First-principles data

formula, space group, functional, result
AuBiS2, "Cm, monoclinic", r2SCAN+rVV10, bulk-to-shear modulus ratio 2.37; vl 2.39 km/s; shear-wave speed cs 1.24 km/s; average acoustic velocity 1.39 km/s; ΘD 143 K; minimum lattice thermal conductivity 0.32 W/(m·K)
rock-salt TaC, Fm-3m, DFT (r2SCAN), spectral reflectance R(λ) at 450 nm 31 %; spectral reflectance R(λ) at 550 nm 61 %; spectral reflectance R(λ) at 633 nm 68 %; spectral reflectance R(λ) at 650 nm 70 %
YbTcSi2O7, C2, DFT (r2SCAN), mean atomic volume 12 Å^3/atom
WCs2I2Cl4, "I4/mmm, tetragonal", hybrid DFT (HSE06), calculated bandgap energy 1.4 eV
In3Mn2Zr3, "P-62m, hexagonal", DFT (r2SCAN), Im ε_inter at ħω = 3 eV 15; Im ε_inter at ħω = 5 eV 8.7
TaMo2B4, Immm, DFT (r2SCAN), shear modulus 216 GPa; elastic modulus 529 GPa; Poisson's ratio 0.23; density 10.1 g/cm3; bulk modulus (K) 322 GPa; universal anisotropy index A^U 0.15
AlAg3Sr4, "Pmm2, orthorhombic", DFT (r2SCAN), compression modulus 28 GPa
V3Ba5O12F apatite, -, hybrid DFT (HSE06), calculated Eg^dir 5.71 eV; calculated band gap including spin-orbit coupling 5.69 eV
YAg2BiSe4, P2/m, DFT (r2SCAN), electric field gradient Vzz at Y 1.21 ×10²¹ V/m²; asymmetry parameter of the electric field gradient at Y 0.81; electric field gradient Vzz at Bi 2.85 ×10²¹ V/m²; asymmetry parameter of the electric field gradient at Bi 0.79; abs(CQ) for Bi 29.1 MHz; Bi NQR frequency ν_NQR (highest line) 4.59 MHz
SnPt6Mn, "P4/mmm, tetragonal", DFT (r2SCAN), local magnetic moment on Mn 4.14 μB
GaAu2AgBa, "I-4m2, tetragonal", DFT (r2SCAN), ΔEf -0.5 eV atom⁻¹
Ga4PtRh3Sr2, "P-4m2, tetragonal", DFT (r2SCAN), nearest-neighbour bond length d(Rh–Ga) 2.51 Å; nearest-neighbour bond length d(Pt–Ga) 2.52 Å; nearest-neighbour bond length d(Sr–Ga) 3.28 Å
Zr2RuRh, P4/mmm, DFT (r2SCAN), zirconium 4d occupation number per atom 2.9; Zr 4d-band center vs. EF (occupied states) -3.15 eV; ruthenium 4d occupation number per atom 7.4; Ru 4d-band center vs. EF (occupied states) -3.00 eV; rhodium 4d occupation number per atom 8.3; Rh 4d-band center vs. EF (occupied states) -3.34 eV
Hf4PdPt3, Pm, DFT (r2SCAN), C46 -3.7 GPa
NpInTlCl6, "P4_2nm, tetragonal", r2SCAN+rVV10 shifted to the HSE06 gap, n⊥c (λ = 589 nm) 2.05; refractive index n in the crystallographic c direction at λ = 589 nm 2.10
AlKBr6, "P1, triclinic", r2SCAN+rVV10, nearest-neighbour bond length d(Al–Br) 2.29 Å; distance between nearest bromine atoms 2.39 Å; nearest-neighbour bond length d(K–Br) 3.27 Å
W2AlTlO8, "P-3m1, trigonal", DFT (r2SCAN), average Bader volume per Tl atom 28.0 Å3; average Bader volume per Al atom 3.2 Å3; average Bader volume per W atom 12.0 Å3; average Bader volume per O atom 17.2 Å3
Fe3F8·2H2O, "P-1, triclinic", r2SCAN+U, bulk-to-shear modulus ratio 1.54; vl 5.36 km/s; shear-wave speed cs 3.16 km/s; average acoustic velocity 3.50 km/s; ΘD 471 K; minimum lattice thermal conductivity 1.3 W/(m·K)
ScCaSe2, "R-3m, rhombohedral", DFT (r2SCAN), plasma energy ħω_p 3.94 eV; √⟨v_F²⟩ 5.32 ×10⁵ m/s; ρλ 17.6 ×10⁻¹⁶ Ω m²; minimum plasma frequency 3.17 eV; maximum plasma frequency 4.27 eV; resistivity–mean free path product along the best axis 15.1 ×10⁻¹⁶ Ω m²
WO2Cl2, "Pmc2_1, orthorhombic", r2SCAN+rVV10, effective mass of electrons along the crystallographic c axis 0.36 m0; electron effective mass along the b axis 0.83 m0
Np2NaKBr8, "P-1, triclinic", r2SCAN+U, electric field gradient Vzz at K 1.21 ×10²¹ V/m²; asymmetry parameter of the electric field gradient at K 0.43; abs(CQ) for K 1.77 MHz; K NQR frequency ν_NQR (highest line) 0.910 MHz; electric field gradient Vzz at Na 0.79 ×10²¹ V/m²; asymmetry parameter of the electric field gradient at Na 0.30
AuSbTe4, "C2/m, monoclinic", r2SCAN+rVV10, ΔEf 0.0 eV atom⁻¹
Y3Ga3Al2, Cmcm, DFT (r2SCAN), average Bader volume per Y atom 17.6 Å3; average Bader volume per Ga atom 28.2 Å3; average Bader volume per Al atom 16.4 Å3
Ba4SrGaAl5, P-6m2, DFT (r2SCAN), mean atomic volume 31 Å^3/atom